[r²SCAN+D4] Sr3Bi2Se4Te2 (R-3m): hole conductivity effective mass (directional harmonic mean) = 0.803 m0